{"formula": "MgCd2WN4", "sg": "#121", "xc": "DFT-HSE06", "theoretical minimum direct band gap [eV]": 3.278}
{"formula": "FeCo3", "sg": "#221", "xc": "DFT-PBEsol", "remark": "doubtful", "near-Fermi-level density of states (DOS, window half-width ≈ 0.2 eV) [states/eV per atom]": 1.012, "electron spin polarization in an energy window around EF [%]": -66.65, "largest atomic spin magnetic moment [Bohr magnetons]": 2.575}